an O vacancy in a stack of amorphous SiO2 between TaN(001) electrodes with 4.0 more O per nm², 5.9 Å from the electrode's outer plane at interface 1, in the amorphous SiO2, at a site bonded to 2 Si, 8.0×10¹³ per cm²
functional: DFT-r2SCAN
remark: one site in one model; in the electrode's N vacancy, the O ends in a void beside the site; not checked against measurements
scavenging energy to move this site's O into the electrode (negative if favourable) (between the electrode's inner atoms): 4.35 eV
scavenging energy to move this site's O into the electrode (negative if favourable) (in a vacancy of N that the electrode already has): 4.24 eV